{"formula": "Al3 H2 K1 O12 Si3", "sg": "Cc", "xc": "r²SCAN", "3p-projected electron count per K site in the occupied bands": 6.0, "VBM-referenced center of mass of the occupied K 3p partial DOS [eV]": -11.01, "3p-projected electron count per Al site in the occupied bands": 0.7, "VBM-referenced center of mass of the occupied Al 3p partial DOS [eV]": -3.59, "1s-projected electron count per H site in the occupied bands": 0.3, "VBM-referenced center of mass of the occupied H 1s partial DOS [eV]": -5.65}
{"formula": "La1 Rh2 Y1", "sg": "Amm2", "xc": "r²SCAN", "5d-projected electron count per La site in the occupied bands": 2.2, "E_F-referenced center of mass of the occupied La 5d partial DOS [eV]": -2.10, "4f-projected electron count per La site in the occupied bands": 0.2, "E_F-referenced center of mass of the occupied La 4f partial DOS [eV]": -1.56, "4d-projected electron count per Y site in the occupied bands": 1.8, "E_F-referenced center of mass of the occupied Y 4d partial DOS [eV]": -2.00}
{"formula": "As2 Eu1 La1 Pd2", "sg": "P-3m1", "xc": "r²SCAN", "5d-projected electron count per La site in the occupied bands": 1.9, "E_F-referenced center of mass of the occupied La 5d partial DOS [eV]": -2.59, "4f-projected electron count per La site in the occupied bands": 0.2, "E_F-referenced center of mass of the occupied La 4f partial DOS [eV]": -1.73, "5d-projected electron count per Eu site in the occupied bands": 1.6, "4f-projected electron count per Eu site in the occupied bands": 6.8}
{"formula": "Au3Sn3Sb", "sg": "P21/m", "xc": "r²SCAN", "5s-projected electron count per Sb site in the occupied bands": 1.8, "E_F-referenced center of mass of the occupied Sb 5s partial DOS [eV]": -9.15, "5p-projected electron count per Sb site in the occupied bands": 3.3, "E_F-referenced center of mass of the occupied Sb 5p partial DOS [eV]": -2.83}
{"formula": "Ag4 Mg1 Zn2", "sg": "I4/mmm", "xc": "r²SCAN", "4d-projected electron count per Ag site in the occupied bands": 9.9, "E_F-referenced center of mass of the occupied Ag 4d partial DOS [eV]": -5.23, "3d-projected electron count per Zn site in the occupied bands": 10, "E_F-referenced center of mass of the occupied Zn 3d partial DOS [eV]": -7.70}
{"formula": "MgZrCoRh", "sg": "P4mm", "xc": "r²SCAN", "4d-projected electron count per Zr site in the occupied bands": 3.1, "E_F-referenced center of mass of the occupied Zr 4d partial DOS [eV]": -2.69, "3d-projected electron count per Co site in the occupied bands": 7.9, "E_F-referenced center of mass of the occupied Co 3d partial DOS [eV]": -1.94, "4d-projected electron count per Rh site in the occupied bands": 8.5, "E_F-referenced center of mass of the occupied Rh 4d partial DOS [eV]": -2.73}
{"formula": "Ag5 Ca4 Ge3", "sg": "Cm", "xc": "r²SCAN", "4d-projected electron count per Ag site in the occupied bands": 9.8, "E_F-referenced center of mass of the occupied Ag 4d partial DOS [eV]": -5.25, "4s-projected electron count per Ge site in the occupied bands": 1.7, "E_F-referenced center of mass of the occupied Ge 4s partial DOS [eV]": -8.56, "4p-projected electron count per Ge site in the occupied bands": 3.7, "E_F-referenced center of mass of the occupied Ge 4p partial DOS [eV]": -2.54}
{"formula": "Au3 Bi1 Ga4 Sr2", "sg": "P-4m2", "xc": "r²SCAN", "6s-projected electron count per Bi site in the occupied bands": 1.7, "E_F-referenced center of mass of the occupied Bi 6s partial DOS [eV]": -11.22, "6p-projected electron count per Bi site in the occupied bands": 3.3, "E_F-referenced center of mass of the occupied Bi 6p partial DOS [eV]": -3.84}
{"formula": "Zr5AuZn4", "sg": "P4/mmm", "xc": "r²SCAN", "4d-projected electron count per Zr site in the occupied bands": 3.4, "E_F-referenced center of mass of the occupied Zr 4d partial DOS [eV]": -1.85, "5d-projected electron count per Au site in the occupied bands": 9.5, "E_F-referenced center of mass of the occupied Au 5d partial DOS [eV]": -5.19, "3d-projected electron count per Zn site in the occupied bands": 9.9, "E_F-referenced center of mass of the occupied Zn 3d partial DOS [eV]": -7.38}
{"formula": "Ag1 Bi1 Co1 F6", "sg": "P-31c", "xc": "r2SCAN+U", "3d-projected electron count per Co site in the occupied bands": 7.1, "VBM-referenced center of mass of the occupied Co 3d partial DOS [eV]": -2.58, "2p-projected electron count per F site in the occupied bands": 5.7, "VBM-referenced center of mass of the occupied F 2p partial DOS [eV]": -4.23}
{"formula": "C1 La6 N1 Sn2", "sg": "Fm-3m", "xc": "r²SCAN", "5p-projected electron count per Sn site in the occupied bands": 3.0, "E_F-referenced center of mass of the occupied Sn 5p partial DOS [eV]": -1.90, "2p-projected electron count per C site in the occupied bands": 3.0, "E_F-referenced center of mass of the occupied C 2p partial DOS [eV]": -1.80, "2p-projected electron count per N site in the occupied bands": 3.9, "E_F-referenced center of mass of the occupied N 2p partial DOS [eV]": -3.17}
{"formula": "Ba2Mg6Al", "sg": "C2/m", "xc": "r²SCAN", "5p-projected electron count per Ba site in the occupied bands": 6.0, "E_F-referenced center of mass of the occupied Ba 5p partial DOS [eV]": -14.03, "3p-projected electron count per Al site in the occupied bands": 3.6, "E_F-referenced center of mass of the occupied Al 3p partial DOS [eV]": -1.42}
{"formula": "As2 Rb8 Se1", "sg": "Immm", "xc": "r2SCAN+rVV10", "4p-projected electron count per Se site in the occupied bands": 5.4, "VBM-referenced center of mass of the occupied Se 4p partial DOS [eV]": -2.15}
{"formula": "O9 P3 Pd1", "sg": "P-1", "xc": "r²SCAN", "4d-projected electron count per Pd site in the occupied bands": 8.1, "VBM-referenced center of mass of the occupied Pd 4d partial DOS [eV]": -3.11, "3p-projected electron count per P site in the occupied bands": 1.0, "VBM-referenced center of mass of the occupied P 3p partial DOS [eV]": -6.71, "2p-projected electron count per O site in the occupied bands": 4.8, "VBM-referenced center of mass of the occupied O 2p partial DOS [eV]": -4.23}
{"formula": "Ir1 Se2 Te1", "sg": "P1", "xc": "r²SCAN", "5d-projected electron count per Ir site in the occupied bands": 7.8, "E_F-referenced center of mass of the occupied Ir 5d partial DOS [eV]": -3.25, "5s-projected electron count per Te site in the occupied bands": 1.9, "E_F-referenced center of mass of the occupied Te 5s partial DOS [eV]": -11.91, "5p-projected electron count per Te site in the occupied bands": 3.9, "E_F-referenced center of mass of the occupied Te 5p partial DOS [eV]": -3.87}
{"formula": "YAuSnTe3", "sg": "P21/m", "xc": "r2SCAN+rVV10", "5s-projected electron count per Te site in the occupied bands": 1.8, "VBM-referenced center of mass of the occupied Te 5s partial DOS [eV]": -11.25, "5p-projected electron count per Te site in the occupied bands": 4.5, "VBM-referenced center of mass of the occupied Te 5p partial DOS [eV]": -2.61}